At the PET-OMAD-S (machine-learned potential) level, Ge substituting for Bi in Ti6ZnBi [Pm-3] (1 in 4) shows a substitution energy of -1.26 eV.
According to r²SCAN, a (100)-oriented ThCr2Si2-type SrCo2Si2 surface [#139] (3.9 Å slab) has a work function of 3.49 eV.
According to r²SCAN, cubic Ir1 Mn1 Nb1 Ru1 [#216] has a volume of 15.0 Å³/atom.
According to r²SCAN, a (11-20)-oriented rhombohedral As2 Au1 Cs3 K2 surface [#166] (14.9 Å slab) has a computed smallest direct gap of 0.581 eV.